Simulation summary

Crystal, Space group, System, Theory, Remark, Overall ΔE per removed atom [eV]
β-ZrF4(100), -, "reaction Zr* + 4 F* + Sn(acac)2(g) → Zr vacancy + ZrF3(acac)(g) + SnF(acac)(g) at a top Zr atom (originally bonded to 6 F), 1.54 nm² cell", rev-vdW-DF2//r2SCAN+rVV10, r2SCAN+rVV10 missed its lab check on which materials etch, 2.18
amorphous AlOF, -, "reaction Al* + 3 F* + 2 SiBr4(g) → Al vacancy + AlFBr2(g) + 2 SiFBr3(g) at a top Al atom (originally bonded to 4 F and 2 O), in a rebuilt form of the surface, 1.39 nm² cell", r2SCAN+rVV10, this method missed its lab check on which materials etch; one site of one small amorphous model, 4.93
amorphous HfOF2, -, "reaction Hf* + 4 F* + 4 Hhfac(g) → Hf vacancy + Hf(hfac)4(g) + 4 HF(g) at a top Hf atom (originally bonded to 6 F), periodic surface cell, 1.39 nm² in area", rev-vdW-DF2//r2SCAN+rVV10, r2SCAN+rVV10 missed its lab check on which materials etch; one site of one small amorphous model, 1.96
HfF4 (100) surface, -, "reaction Hf* + 4 F* + SiCl4(g) → Hf vacancy + HfF3Cl(g) + SiFCl3(g) at a top Hf atom (originally bonded to 6 F), periodic surface cell, 1.52 nm² in area", HSE06-D3(BJ)//r2SCAN+rVV10, r2SCAN+rVV10 missed its lab check on which materials etch, 2.91
amorphous Al2O3 with 7.2 F per nm², -, "reaction Al* + 3 F* + 2 HCl(g) → Al vacancy + AlFCl2(g) + 2 HF(g) at a top Al atom (originally bonded to 2 O and 2 F), 1.11 nm² cell", RPBE//r2SCAN+rVV10, "r2SCAN+rVV10 missed its lab check on which materials etch; one patch of a glass that a learned potential made; the surface is metastable, as it has a lower form", 2.15
GaF3 bulk phase, R-3c, etch reaction GaF3(s) + HCOOH(g) → GaF2(HCOO)(g) + HF(g), ωB97M-V//r2SCAN+rVV10, only r2SCAN+rVV10 has a lab check's verdict, 2.31
"fluorinated β-Ga2O3(010), with 11.6 F per nm²", -, "reaction Ga* + 3 F* + DME(g) → Ga vacancy + GaF3(DME)(g) (DME = 1,2-dimethoxyethane) at a top Ga atom (originally bonded to 3 F and 2 O), 1.37 nm² cell", HSE06-D3(BJ)//r2SCAN+rVV10, "not checked against measurements; the surface is metastable, as it has a lower form", 3.00
NiCl2 bulk phase, R-3m, etch reaction NiCl2(s) + HBr(g) → NiClBr(g) + HCl(g), rev-vdW-DF2//r2SCAN+rVV10, only r2SCAN+rVV10 has a lab check's verdict, 1.87
(110) ZnF2 with one additional ZnF2 unit, -, "reaction Zn* + 2 F* + 2 HCl(g) → ZnCl2(g) + 2 HF(g) at the added Zn atom (originally bonded to 5 F), periodic surface cell, 1.65 nm² in area", rev-vdW-DF2//r2SCAN+rVV10, r2SCAN+rVV10 missed its lab check on which materials etch, 0.57
MgCl2 bulk phase, R-3m, etch reaction MgCl2(s) + 2 THF(g) → MgCl2(THF)2(g), RPBE//r2SCAN+rVV10, only r2SCAN+rVV10 has a lab check's verdict, -0.04
fivefold site of ScF3(100), -, "reaction Sc* + 3 F* + 2 CH4(g) → Sc vacancy + ScF(CH3)2(g) + 2 HF(g) at a top Sc atom (originally bonded to 5 F), periodic surface cell, 1.62 nm² in area", RPBE//r2SCAN+rVV10, r2SCAN+rVV10 missed its lab check on which materials etch; the vacancy's form may be peculiar to r2SCAN+rVV10, 9.86
(100) surface of β-ZrF4, -, "reaction Zr* + 4 F* + 3 CH4(g) → Zr vacancy + ZrF(CH3)3(g) + 3 HF(g) at a top Zr atom (originally bonded to 6 F), periodic surface cell, 1.54 nm² in area", RPBE//r2SCAN+rVV10, r2SCAN+rVV10 missed its lab check on which materials etch, 7.90
amorphous AlF3, -, "reaction Al* + 3 F* + 3 Hacac(g) → Al vacancy + Al(acac)3(g) + 3 HF(g) at a top Al atom (originally bonded to 5 F), 1.39 nm² cell", ωB97M-V//r2SCAN+rVV10, r2SCAN+rVV10 missed its lab check on which materials etch; one site of one small amorphous model, 2.86
CuCl2 (001) surface, -, "reaction Cu* + 2 Cl* + 2 CH3OH(g) → Cu vacancy + Cu(OCH3)2(g) + 2 HCl(g) at a top Cu atom (originally bonded to 4 Cl), periodic surface cell, 1.67 nm² in area", RPBE//r2SCAN+rVV10, r2SCAN+rVV10 missed its lab check on which materials etch; a lower magnetic state may exist; its electronic state is in doubt, 2.59
SnF4(001), -, "reaction Sn* + 4 F* + 4 Hhfac(g) → Sn vacancy + Sn(hfac)4(g) + 4 HF(g) at a top Sn atom (originally bonded to 6 F), 1.65 nm² cell", RPBE//r2SCAN+rVV10, r2SCAN+rVV10 missed its lab check on which materials etch, 3.04
Cl-terminated m-HfO2(-111) (9.2 Cl nm⁻²), -, "reaction Hf* + 4 Cl* + 3 CH3OH(g) → Hf vacancy + HfCl(OCH3)3(g) + 3 HCl(g) at a top Hf atom (originally bonded to 4 O and 3 Cl), periodic surface cell, 1.31 nm² in area", ωB97M-V//r2SCAN+rVV10, r2SCAN+rVV10 missed its lab check on which materials etch; includes the strain of a crowded layer; may include a rearrangement of the surface, 2.31
YF3 bulk phase, Pnma, etch reaction YF3(s) + PMe3(g) → YF3(PMe3)(g), HSE06-D3(BJ)//r2SCAN+rVV10, only r2SCAN+rVV10 has a lab check's verdict, 3.23
LaF3 bulk phase, P-3c1, etch reaction LaF3(s) + HCl(g) → LaF2Cl(g) + HF(g), rev-vdW-DF2//r2SCAN+rVV10, only r2SCAN+rVV10 has a lab check's verdict, 4.00
bare wurtzite ZnO(10-10), -, "reaction Zn* + 2 HCl(g) + DME(g) → Zn vacancy holding 2 H + ZnCl2(DME)(g) (DME = 1,2-dimethoxyethane) at a top Zn atom (originally bonded to 3 O), 1.34 nm² cell", rev-vdW-DF2//r2SCAN+rVV10, not checked against measurements, -2.17
"fluorinated (111) surface of cubic bixbyite In2O3, 3.4 F atoms/nm²", -, "reaction In* + 3 F* + 3 Al(CH3)3(g) → In vacancy + In(CH3)3(g) + 3 AlF(CH3)2(g) at a top In atom (originally bonded to 3 O and 3 F), periodic surface cell, 1.78 nm² in area", r2SCAN+rVV10, this method missed its lab check on which materials etch, 2.88
CoCl2 (10-14) surface, -, "reaction Co* + 2 Cl* + THF(g) → Co vacancy + CoCl2(THF)(g) at a top Co atom (originally bonded to 5 Cl), periodic surface cell, 1.49 nm² in area", RPBE//r2SCAN+rVV10, not checked against measurements, 0.34
LiF (100) surface, -, "reaction Li* + F* + SiI4(g) → Li vacancy + LiI(g) + SiFI3(g) at a top Li atom (originally bonded to 5 F), periodic surface cell, 1.18 nm² in area", RPBE//r2SCAN+rVV10, r2SCAN+rVV10 missed its lab check on which materials etch, 2.35